DFT results

Formula & System & Functional & Remark & Quadrupole coupling C_Q of ⁶⁷Zn [MHz] \\
\hline
reduced-density amorphous InGaZnO4 (ρ = 5.53 g cm⁻³) & Zn atom (bonded to 4 O; 3.22 Å from the defect) at an O vacancy holding one H (charge +1; as H on metal; the missing O was bonded to 2 In and 1 Ga; nearest metals Ga at 2.0 Å, In at 2.1 Å, In at 2.7 Å, Ga at 3.0 Å and Zn at 3.3 Å) & LAK on r²SCAN geometries & such values missed their lab check; a learned potential made the glass; the sign means little, as η is near 1 & -18.2 \\